Calculated properties

[r²SCAN] TiPt₆Ga (P4/mmm), substitutional gold on the platinum site (Au_Pt) (next to 2 Ga, 8 Pt and 2 Ti), 1 in 24: lattice parameter a = 3.924 Å, lattice parameter c = 7.828 Å, mean dopant-site bond length (CN = 12) = 2.801 Å, per-atom volume change ΔV/V_0 = 0.522 %
[HSE] BaBiO₃ (R3): lattice parameter a = 6.092 Å, lattice parameter c = 16.85 Å